Calculated properties

Calculations on a (010) film of Fe-Co compound Fe<sub>2</sub>Co (t<sub>film</sub> ≈ 8 Å, surface ∥ parent {110}_cubic, outermost Fe → Al) with DFT (PBE) yield a theoretical band-gap energy of 0.00 eV.